wurtzite-structure AlN containing 8.33 at.% beryllium and 8.33 at.% germanium relative to total cations (cell and ions relaxed to zero stress, single Al$_{40}$Be$_{4}$Ge$_{4}$N$_{48}$ SQS cell) was studied in DFT-PBEsol, where its √(C$_{33}$^D/ρ) equals 10.32 km/s. Titanium at the hafnium position (Ti$_\text{Hf}$) in HZO in Pc (polar orthorhombic phase, Hf and Zr in alternate (001) planes, charge +2, spin 1, about C1 symmetry, nucleus: Ti with 7 O at 1.90 to 2.21 Å, part of the defect, 2.21 Å from the atom with the most spin) was studied in DD-PBE0 on HSE06 geometries (remark: not checked against measurements; a lower, rearranged state exists), where its nuclear quadrupole coupling constant C$_{Q}$ of ⁴⁷Ti equals 31.8 MHz. The etch step (*Ge)3GeH + HF(g) → (*Ge)3GeF + H2(g) (HF replacing H) on H-terminated Ge(111) (one H per surface Ge atom) (periodic slab with a lateral area of 1.25 nm²) was studied in transition-state theory on RPBE//r2SCAN+rVV10 (remark: r2SCAN+rVV10 missed its lab check on barriers), where its log10 of the elementary-step rate per free surface site in s⁻¹ from the gas at p = 1 Torr and T = 25 °C equals -19.6, its log10 of the elementary-step rate per free surface site in s⁻¹ from the gas at p = 1 Torr and T = 250 °C equals -9.6 and its log10 of the elementary-step rate per free surface site in s⁻¹ from the gas at p = 1 Torr and T = 600 °C equals -4.2. Within r2SCAN ΔSCF on r2SCAN+rVV10 geometries, an N atom (in a molecule with no bond to the surface; bonded to 2 C and Sn; accepting an H bond from O; one of 3 alike) of intact adsorbed Sn(NMe2)4 on OH-terminated α-cristobalite SiO$_{2}$(101) bearing 4.9 single Si–OH groups per square nanometer (adsorbed at an areal density of 0.61/nm²) (remark: its lab check passed, but had no case like this) is found to have a N 1s BE (vs. E$_{vac}$ of the adsorbate-free surface, one-point calibration to experiment) of 404.56 eV. Cu on Ir's site at the top of the slip by 1/6[11-2] on (111) in Ir in Fm-3m was studied in PBEsol on r2SCAN geometries (remark: not checked against measurements), where its ΔE$_{seg}$ (site adjacent to the fault plane, nearest position, negative = segregation favored) equals -0.195 eV. Within PBEsol ΔSCF on r2SCAN+rVV10 geometries, a Mo atom (in Cl4Mo; bonded to 4 Cl, and to 3 Rh of the surface) of the adsorbed product of the step MoCl5 → MoCl4* + Cl* on bare (111)-oriented rhodium surface (adsorbed at an areal density of 1.01/nm²) (remark: not checked against measurements; the product may have lower forms; about the mean of a spin-split line; less sure for a transition metal in a compound) is found to have a Mo 3d5/2 core-level shift vs. Mo bonded to 6 C in gaseous molybdenum hexacarbonyl (adsorbate-free surface work function added) of -1.13 eV. the aqueous cleavage of the Si-F bond of Si(OSiH3)(OH)2-F (a cluster model of fluorinated SiO2) by acid hydrolysis with H3O⁺ (with 3 extra explicit water molecules and 1 M etchant, via an associative route) was studied in PBE0-D3(BJ)/SMD//B3LYP-D4 (remark: this method missed its lab check; probably too high, as the hydronium must stay beside the bond), where its maximum Gibbs energy rise from the reactants or any minimum to a later transition state at 25 °C equals 100.9 kJ mol⁻¹ and its log10 of the Eyring rate constant per bond (s⁻¹) at 25 °C and 1 M etchant equals -4.9. Within transition-state theory on r2SCAN+rVV10, the reaction C3H9OSi* + H* → C3H10OSi at a full inhibitor layer of (dimethylamino)trimethylsilane (bound by SiMe3(NMe2) + H* → SiC3H9* + C2H7N; 2.7 per nm²) on OH-terminated amorphous Al$_{2}$O$_{3}$ (7.2 OH nm⁻²) (lateral cell area: 1.11 nm²) (remark: this method missed its lab check on layers' densities and losses; one patch of a glass that a learned potential made; the slab has a lower form) is found to have a log10 of the net rate per site in s⁻¹ at 150 °C, for this reaction in the absence of competing ones of 0.8, a log10 of the net rate per site in s⁻¹ at 250 °C, for this reaction in the absence of competing ones of 4.3, a log10 of the net rate per site in s⁻¹ at 350 °C, for this reaction in the absence of competing ones of 6.6 and a log10 of the net rate per site in s⁻¹ at 450 °C, for this reaction in the absence of competing ones of 8.3. Within r2SCAN+rVV10, the reaction Zr-O + H2 → Zr-H + H-O of one molecule with one Zr-O bond in amorphous phase of ZrO$_{2}$ (one representative bond, d(Zr–O) = 2.13 Å, forming ∠Zr–O–Zr = 110° and 143°, attacked Zr bound to 6 O, leaving O to 3 Zr) (remark: barely checked against measurements; a learned potential made the glass; other bonds change too; probably about 0.2 eV too low, to judge by coupled cluster on molecules; the search is unsure in glasses with a metal; the attacked bond doesn't fully break) is found to have a relative TS energy ΔE$_{TS}$ (w.r.t. the gas-phase reactant and guest-free glass) of 2.17 eV and a transition-state energy above the molecule's lowest state beside the bond of 0.69 eV. Within ωB97M-V//ωB97X-D3(BJ), the gas-phase dissociative ionization e⁻ + GeCl2(OEt) → GeCl(OEt)⁺ + Cl + 2 e⁻ (remark: not checked against measurements) is found to have a reaction threshold energy from thermochemistry at 0 K of 11.34 eV. a two-atom system of uncharged Li and Ge in free space (lowest electronic state found, classical scattering, repulsive part of the potential, vs. center-of-mass energy) was studied in scalar-relativistic ωB97M-V (remark: not checked against measurements), where its transport cross section at 100 eV equals 1.67 Å², its transport cross section at 300 eV equals 0.852 Å², its transport cross section at 1000 eV equals 0.335 Å² and its transport cross section at 3000 eV equals 0.127 Å². An O atom (bonded to 1 In and 3 Zn; to 2 In and 3 Zn without the defect; 3.92 Å from the defect) at interstitial H (charge +1; as a hydroxyl; nearest metals Zn at 2.4 Å, Zn at 2.5 Å, Zn at 2.6 Å, Zn at 2.6 Å and Zn at 2.7 Å) in amorphous indium zinc oxide with an atomic In:Zn ratio of 1:5 was studied in LAK on r2SCAN geometries (remark: such values missed their lab check; a learned potential made the glass; includes a lasting rearrangement of the glass), where its C_Q (e²qQ/h) of ¹⁷O equals 2.20 MHz. S randomly substituted for Al in ruthenium aluminide in Pm-3m (11.8 defects per 100 lattice sites, i.e. 24% of the Al sublattice) was studied in r2SCAN on PBEsol geometries, where its electronic density of states at the Fermi energy, N(E$_{F}$) equals 0.28 states/(eV atom). the second transition state in the aqueous cleavage of the Si-O bond of Si(OSiH3)(OH)2-OSiH3 (a cluster model of SiO2) by acid hydrolysis with H3O⁺ (3 further explicit waters, etchant at 1 mol/L, associative path; at this point: H transfer) was studied in B3LYP-D4/C-PCM, where its Si–O_LG distance (LG: leaving group) equals 1.818 Å and its imaginary frequency magnitude equals 520 cm-1. Within harmonic transition-state theory on r2SCAN+rVV10//rev-vdW-DF2, splitting of chemisorbed or physisorbed COOH into CO* + OH* on aluminum-terminated θ-CuAl$_{2}$(001) (remark: the same calculation in rev-vdW-DF2 missed its lab check on barriers) is found to have a decadic logarithm of the forward rate coefficient in s⁻¹ at 200 °C of 7.2, a decadic logarithm of the forward rate coefficient in s⁻¹ at 300 °C of 8.1, a decadic logarithm of the forward rate coefficient in s⁻¹ at 400 °C of 8.8 and a log₁₀(k_−1/s⁻¹), reverse step, per site with θ = 1 for each reacting adsorbate, T = 300 °C of 0.8. Within LAK on r2SCAN geometries, a Ga atom (neighbours O at 1.81, 1.83 and 1.86 Å; nearest metal Ga at 2.76 Å; 1.86 Å from the defect) at an O vacancy (charge +1; the missing O was bonded to 3 Ga; nearest metals Ga at 1.5 Å, Ga at 1.9 Å, Ga at 2.2 Å, Ga at 3.2 Å and Ga at 3.6 Å) in amorphous gallium zinc oxide with an atomic Ga:Zn ratio of 5:1 (remark: not checked against measurements; a learned potential made the glass; the isotropic part lacks core polarization; this form is never the stable one in HSE06) is found to have a ⁶⁹Ga isotropic hyperfine coupling constant of 927 MHz, a ⁶⁹Ga hyperfine tensor principal component with the smallest absolute value of 867 MHz, an intermediate-magnitude ⁶⁹Ga A-tensor principal component of 870 MHz and a principal ⁶⁹Ga HFCC (largest in magnitude) of 1046 MHz. Within HSE06 on r2SCAN geometries, an O atom (bonded to 2 In and 2 Zn; 2.76 Å from the defect) at an O vacancy holding one H (charge +1; as H on metal; the missing O was bonded to 1 Ga and 2 Zn; nearest metals Ga at 1.8 Å, Zn at 2.0 Å, Zn at 2.3 Å, Zn at 2.9 Å and Zn at 3.2 Å) in amorphous In-Ga-Zn oxide (In:Ga:Zn = 5:1:3) (remark: such values missed their lab check; a learned potential made the glass; the sign means little, as η is near 1) is found to have a C_Q (e²qQ/h) of ¹⁷O of -1.55 MHz. Within HSE06 on r2SCAN+rVV10 geometries, monoclinic (P21/c) Hf0.5Zr0.5O2 with Ca on 3.12% of the cation sites and compensating vacancies on 1.56% of the O sites (clamped to the polar phase's (001) plane at -3% biaxial strain, in its own lowest orientation, one quasi-random Zr16Hf15CaO63 cell) (remark: not checked against measurements) is found to have a ΔE relative to the polar Pca2_1 film of -42.4 meV per formula unit. Within PBEsol ΔSCF on r2SCAN geometries, the zinc-arsenic pair (Zn$_\text{Si}$–As$_\text{Si}$) in diamond cubic silicon (charge -1, atom: As with 3 Si at 2.39 Å and 1 Zn at 2.46 Å, part of the defect) (remark: such values missed their lab check; one k-point can split like atoms by about 0.3 eV) is found to have an As 3d XPS chemical shift vs. As on the Si site (q = +1) of -1.09 eV. Within r2SCAN with HSE06 band edges, lanthanum at the yttrium position (La$_\text{Y}$) in YAG garnet (optimal growth conditions for doping, La at -8.14 eV and Y at -8.43 eV on a chemical-potential scale where the pure elements are 0) (remark: not converged with the cell's size; not checked against measurements) is found to have a defect formation energy of the -1 charge state for E$_{F}$ at the valence band edge of 6.84 eV. An O atom (bonded to 2 In and 2 Zn; 2.82 Å from the defect) at an O vacancy holding one H (charge +1; as H on metal; the missing O was bonded to 1 In and 3 Zn; nearest metals Zn at 1.9 Å, Zn at 1.9 Å, Zn at 2.5 Å, In at 2.7 Å and In at 3.3 Å) in amorphous In-Zn oxide (In:Zn = 1:3) was studied in LAK on r2SCAN geometries (remark: such values missed their lab check; a learned potential made the glass; the structure isn't a minimum in HSE06), where its C_Q (e²qQ/h) of ¹⁷O equals 3.12 MHz. Within harmonic transition-state theory on r2SCAN+rVV10//rev-vdW-DF2, the elementary step CH$_{2}$C(O)CHC(CH$_{2}$)O* + * → CH$_{2}$C(CH)O* + CH$_{2}$CO* on Ru(10-15) (remark: the same calculation in rev-vdW-DF2 missed its lab check on barriers) is found to have a decadic logarithm of the forward rate coefficient in s⁻¹ at 200 °C of 2.6, a decadic logarithm of the forward rate coefficient in s⁻¹ at 300 °C of 4.5, a decadic logarithm of the forward rate coefficient in s⁻¹ at 400 °C of 5.9 and a log₁₀(k_−1/s⁻¹), reverse step, per site with θ = 1 for each reacting adsorbate, T = 300 °C of 5.0. Within LC-ωPBE-D3(BJ)/SMD//B3LYP-D4 with no outer waters, the aqueous half-reaction [Ir(OH)3(H2O)3]⁺ + H⁺ + e⁻ ⇌ [Ir(OH)2(H2O)4]⁺ (remark: the same calculation in ωB97M-V/SMD missed its lab check; the method's mean absolute error on like measurements is 0.44 V) is found to have a standard potential E° vs. SHE of 0.96 V. Within a collision-limit estimate on PBE0-D3(BJ), the gas-phase reaction Nb(O)H3 → Nb(O)H2 + H (remark: not checked against measurements) is found to have an upper-bound log10 k(p→∞) at 200 °C, with k in s⁻¹ of -13.3, an upper-bound log10 k(p→∞) at 300 °C, with k in s⁻¹ of -8.0 and an upper-bound log10 k(p→∞) at 400 °C, with k in s⁻¹ of -4.2.